orthorhombic Y2Zn3Ge [No. 69] | r²SCAN | Vzz(Ge): 0.82 ×10²¹ V/m² | asymmetry parameter η of the Ge EFG tensor: 0.18 | Ge NQCC (absolute value): 3.87 MHz | highest Ge NQR frequency: 0.644 MHz
cubic Pd6Zn2B [No. 225] | r²SCAN | Vzz(Pd): -2.36 ×10²¹ V/m² | asymmetry parameter η of the Pd EFG tensor: 0.00 | Pd NQCC (absolute value): 37.7 MHz | highest Pd NQR frequency: 11.3 MHz | Vzz(Zn): 0.00 ×10²¹ V/m² | Vzz(B): 0.00 ×10²¹ V/m²